DFT-PBEsol predicts that the (110) surface plane of Fe₅PdPt₄ (P4/mmm) (slab thickness = 3.8 Å) has an electron work function of 5.03 eV.
DFT-PBEsol predicts that Oᵢ⁰ in Al₈EuFe₄ (I4/mmm) (26-atom host supercell, chemical potentials taken from the elemental phases) (remark: doubtful: a label or description may not fit the structure that was computed) has a defect formation energy of -2.06 eV.